DFT results

crystal & symmetry & case & functional & remark & result \\
\hline
cleavage of hydrogen from surface-bound C₂H₄, with CH₂CH and H both staying adsorbed, on Mo₃Si(110) terminated by silicon & - & - & RPBE//rev-vdW-DF2 & not checked against measurements & reaction energy with each species adsorbed separately 0.29 eV \\
cubic Li₂MgTl & Fm-3m & r2SCAN structure & LAK & - & ballistic conductance per unit area across the (001) plane 0.634 ×10¹⁵ S/m²; ballistic conductance per unit area across the (110) plane 0.658 ×10¹⁵ S/m²; ballistic conductance per unit area across the (111) plane 0.674 ×10¹⁵ S/m² \\
a-C:H with 36 at.% H (modeled as C₉₆H₅₄) & - & one CO molecule, at one cell's lowest site, centred 2.9 Å from the nearest atom of the undisturbed glass, closest contact C to H 2.68 Å & r2SCAN+rVV10 & not checked against measurements; the glass is a bond-switching model; for the intact gas, which may also react with the glass & gas insertion energy E_ins (w.r.t. the free gas, negative for binding) -0.39 eV; solution-energy zero-point correction ΔE_ZPE 0.02 eV \\
gas-phase reaction Ru(chd)(CO)2 + Si(OH)(CH3)(OSiH3)2 → RuH(OSi(CH3)(OSiH3)2)(chd)(CO)2 & - & second reactant: a molecular model of a silanol beside a methyl; surface modeled: a low-k organosilicate; chd: 1,3-cyclohexadiene & ωB97M-V//ωB97X-D3(BJ) & not checked against measurements; part of the path wasn't followed, so the barrier may be higher & enthalpy of activation at 298 K (singlet pathway, from separated reactants) 57.0 kJ/mol \\
interstitial H in the SiO₂/Si(111) interface region & - & 0.1 Å into the amorphous SiO2 from interface 2, bonded to 2 Si at charge +1, bonded to 1 Si at charge -1, Fermi level at the VBM of Si, against H2 molecules & HSE06 & one site in one model; not checked against measurements & ΔE_f, charge state +1 0.53 eV; ΔE_f, charge state 0 1.47 eV; ΔE_f, charge state -1 2.33 eV \\
native cobalt oxide, modelled as wurtzite CoO(0001) with 5.7 bridging OH/nm² & - & reaction C5H7O2* + H2O → Hacac + OH* at a full inhibitor layer of acetylacetone (enol) (bound by Hacac + OH* → C5H7O2* + H2O; 2.8 per nm²), 1.40 nm² cell & rev-vdW-DF2//r2SCAN+rVV10 & r2SCAN+rVV10 missed its lab check on layers' densities and losses; this method nearly closes the oxide's gap & adsorbed-product state energy with respect to the isolated reactants 0.47 eV; E(separated products) − E(separated reactants) 0.83 eV; reaction energy between isolated reactants and isolated products, surface annealed 0.68 eV; gaseous product desorption energy 0.36 eV \\
the gas-phase reaction GaEt3(NHMe2) → GaEt3 + HNMe2 & - & - & ωB97M(2)//PBE0-D3(BJ) & this method missed its lab check & bond dissociation enthalpy at 298 K 88.6 kJ/mol \\
bare RuAl(110) & - & surface Ru atom (bonded to 6 Al and 4 Ru, and to N of the adsorbate; 0.2 Å above the adsorbate-free surface's top heavy atom) beside intact adsorbed tBuNH2, coverage 1.00 per nm² & r2SCAN on r2SCAN+rVV10 geometries & - & ground-state Bader charge of Ru -1.49 e; Bader charge of Ru with the core hole (hole charge included) -1.36 e \\
gas-phase reaction Al(CH3)2Cl → Al(CH2)Cl + CH4 & - & - & transition-state theory on ωB97M-V//PBE0-D3(BJ) with Lindemann falloff & this method missed its lab check on main-group rates & log10(k/s⁻¹) at 300 °C and 100 Pa N₂ -18.8 \\
bare Au(111) substrate & - & ordered monolayer of the alkyne C10H18 (R-C≡CH → RCC* + ½ H2, R = octyl), 3.92 molecules per nm², 2 per cell & rev-vdW-DF2 & not checked against measurements; without the herringbone reconstruction & reaction energy per molecule relative to the uncoated surface and gas-phase molecules (negative = favorable) -0.42 eV; grafting energy per unit area from the vapour onto the ungrafted surface (negative = favourable) -1.7 eV/nm²; φ (uncoated substrate) 5.49 eV \\
gaseous chlorodimethylaluminium (AlMe2Cl) & - & C atom (bonded to 3 H and Al; one of 2 alike), isolated molecule & r2SCAN on r2SCAN+rVV10 geometries & - & ground-state Bader charge of C -0.74 e; Bader charge of C with the core hole (hole charge included) -1.41 e \\
SiMe2(NMe2)2 adsorbed on bare Ta(110) & - & coverage 0.81 per nm², reacted: split into SiC4H12N (on Ta), C2H5N (on Ta) and H (on Ta), 1 Si-N and 1 C-H bonds opened & vdW-DF2 & the same calculation in r2SCAN+rVV10 missed its lab check; other products may be lower & reactive adsorption energy from the gas (negative if exothermic) -2.42 eV \\
cubic aluminum (Al) & Fm-3m & cleavage through a sheet of interstitial H in the (111) plane, 7.26 H per nm² or 1 per 2 primitive cells of the plane, neutral cell, cut between atomic planes 2.30 Å apart & r²SCAN & not checked against measurements & W_sep(with H) − W_sep(pure) per H atom for rigid cleavage -0.55 eV; critical cleavage stress σ_c for rigid separation 8.68 GPa; relative change in maximum cleavage stress compared with the pristine crystal -36.0 % \\
free pair of neutral nitrogen and lead atoms & - & lowest electronic state found & scalar-relativistic r2SCAN & - & excitation energy from the lowest to the next electron configuration found at 0.2 Å 0.46 eV; excitation energy from the lowest to the next electron configuration found at 0.25 Å 0.37 eV; excitation energy from the lowest to the next electron configuration found at 0.3 Å 0.52 eV; excitation energy from the lowest to the next electron configuration found at 0.35 Å 0.80 eV; excitation energy from the lowest to the next electron configuration found at 0.7 Å 0.85 eV; excitation energy from the lowest to the next electron configuration found at 0.8 Å 0.08 eV \\
amorphous SiO₂ with 4.1 OH groups/nm² & - & C atom (bonded to 3 H and In; C-In 2.16 Å) of intact adsorbed InMe3, coverage 0.69 per nm² & HSE06 ΔSCF on r2SCAN+rVV10 geometries & not checked against measurements; one small patch, and a learned potential made the glass; the surface is metastable, as it has a lower form & C 1s BE shift relative to C coordinated to 3 H and one In in trimethylindium (TMI) vapor -0.71 eV \\
amorphous Ta2O5 with 4.7 OH per nm² & - & reaction O-H* + Hf(MeCp)2Me(OMe) → O-Hf(MeCp)2(OMe)* + CH4 (Hf(MeCp)2Me(OMe) = methoxo(methyl)bis(methylcyclopentadienyl)hafnium), 1.27 nm² cell & optB88-vdW//r2SCAN+rVV10 & r2SCAN+rVV10 missed its lab check on barriers; one patch of a glass that a learned potential made; the adsorbed molecule has a nearly broken bond; the slab has a lower form & E_TS − E_IS, with the adsorbed state as initial state (IS) 0.59 eV \\